Computed values

We ran DFT-r2SCAN on ZrRu on AlN(000-1) and found that its interface energy E_int is 2.46 J/m².

When CuAl on top of O-terminated diamond(110) is calculated with DFT-r2SCAN, the interface energy E_int is -4.25 J/m².

When FeB4 on top of ZnO(000-1) is calculated with DFT-r2SCAN, the interface energy E_int is 1.93 J/m².

When Au on Ga2AsSb(110) is calculated with DFT-r2SCAN, the interface energy E_int is 0.39 J/m².

When ScSi on top of BAs(001) is calculated with DFT-r2SCAN, the interface energy E_int is 0.46 J/m².

When CoSi2 on top of Cd2SeTe(001) is calculated with DFT-r2SCAN, the interface energy E_int is 1.29 J/m².

When PdZn on top of 4H-SiC(000-1) is calculated with DFT-r2SCAN, the interface energy E_int is 1.72 J/m².

We ran DFT-r2SCAN on Hf2Si on top of Si(001), with Al segregation and found that its interface energy E_int is 1.07 J/m².